DFT-r2SCAN predicts that a Ga atom (bonded to 5 O; 3.85 Å from the defect) at an O vacancy (charge 0; the missing O was bonded to 3 Ga; nearest metals Ga at 1.5 Å, Ga at 1.6 Å, Ga at 2.2 Å, Ga at 3.1 Å and Zn at 3.5 Å) in amorphous Ga-Zn oxide (Ga:Zn = 5:1) (remark: such values missed their lab check; a learned potential made the glass) has a quadrupole coupling C_Q of ⁷¹Ga of 10.0 MHz and a field-gradient asymmetry η of 0.72.
DFT-r2SCAN predicts that a Ga atom (bonded to 4 O; 3.71 Å from the defect) at an O vacancy (charge +2; the missing O was bonded to 3 Ga; nearest metals Ga at 2.0 Å, Ga at 2.5 Å, Ga at 3.1 Å, Ga at 3.5 Å and Ga at 3.5 Å) in gallium zinc oxide (amorphous, 2 Ga per 1 Zn) (remark: such values missed their lab check; a learned potential made the glass; the sign means little, as η is near 1) has a quadrupole coupling C_Q of ⁷¹Ga of 10.6 MHz and a field-gradient asymmetry η of 0.95.
LAK on r2SCAN geometries gives a Ga atom (bonded to 5 O at 1.87 to 2.04 Å) in indium gallium oxide (amorphous, 1 In per 5 Ga) (quenched sample no. 8, free of defects) (remark: such values missed their lab check; a learned potential made the glass) a quadrupole coupling C_Q of ⁷¹Ga of 9.2 MHz.
HSE06 on r2SCAN geometries predicts that a Ga atom (bonded to 4 O; 3.33 Å from the defect) at interstitial H (charge +1; as a hydroxyl; nearest metals Ga at 2.5 Å, Ga at 2.7 Å, Ga at 2.7 Å, In at 2.7 Å and Ga at 3.3 Å) in indium gallium oxide (amorphous, 1 In per 2 Ga) (remark: such values missed their lab check; a learned potential made the glass; the sign means little, as η is near 1) has a quadrupole coupling C_Q of ⁷¹Ga of 11.5 MHz.
DFT-r2SCAN predicts that a Ga atom (bonded to 4 O; 2.76 Å from the defect) at an O vacancy (charge +2; the missing O was bonded to 3 Ga; nearest metals Ga at 1.7 Å, Ga at 2.0 Å, Ga at 2.8 Å, Ga at 3.3 Å and Ga at 3.3 Å) in glassy Ga₂O₃ (remark: such values missed their lab check; a learned potential made the glass; includes a lasting rearrangement of the glass) has a quadrupole coupling C_Q of ⁷¹Ga of 22.6 MHz and a field-gradient asymmetry η of 0.78.
DFT-r2SCAN gives a Ga atom (bonded to 5 O; to 4 O without the defect; 3.47 Å from the defect) at an O vacancy (charge +2; the missing O was bonded to 2 In, 1 Ga and 1 Zn; nearest metals Ga at 2.1 Å, In at 2.3 Å, Zn at 2.6 Å, In at 3.1 Å and Zn at 3.3 Å) in amorphous oxide with a metal composition of In:Ga:Zn = 1:2:1 (remark: such values missed their lab check; a learned potential made the glass) a quadrupole coupling C_Q of ⁷¹Ga of 14.0 MHz and a field-gradient asymmetry η of 0.60.
HSE06 on r2SCAN geometries predicts that a Ga atom (bonded to 5 O; 3.07 Å from the defect) at an O vacancy with one H 2.8 Å away (charge -1; as H on metal; the missing O was bonded to 2 In and 2 Ga; the metals nearest to the vacant site are In at 1.8 Å, Ga at 1.9 Å, In at 2.2 Å, Ga at 2.5 Å and Ga at 3.6 Å) in indium gallium oxide (amorphous, 2 In per 1 Ga) (remark: such values missed their lab check; a learned potential made the glass; metals trap two of the electrons, and in HSE06 such forms are almost never as stable as charge +1; includes a lasting rearrangement of the glass) has a quadrupole coupling C_Q of ⁷¹Ga of -12.7 MHz.